First-principles data

tetragonal BMo2 / LDA / density of states within about 0.2 eV of the Fermi energy: 0.708 states/eV per atom